First-principles data

P-doped SnO₂ (P42/mnm, 4.17% of Sn sites substituted, 1.1×10²¹ cm⁻³), periodic array of neutral dopants, at the undoped r2SCAN lattice, no spin-orbit coupling; HSE06 on r2SCAN geometries (remark: not checked against measurements); shift of the valence band edge on doping (aligned at the host's cores) 0.108 eV; spectral weight kept by the valence band edge 86 %; share of the valence band edge on P 0.0 %; shift of the conduction band edge on doping (aligned at the host's cores) -0.326 eV; spectral weight kept by the conduction band edge 96 %; share of the conduction band edge on P 2.6 %
3C-SiC (F-43m) with As on 3.12% of the Si sites (1.5×10²¹ cm⁻³), periodic array of neutral dopants, at the undoped r2SCAN lattice, no spin-orbit coupling; LAK on r2SCAN geometries (remark: not checked against measurements); shift of the valence band edge on doping (aligned at the host's cores) -0.055 eV; spectral weight kept by the valence band edge 100 %; share of the valence band edge on As 0.6 %; shift of the conduction band edge on doping (aligned at the host's cores) -0.094 eV; spectral weight kept by the conduction band edge 100 %; share of the conduction band edge on As 3.9 %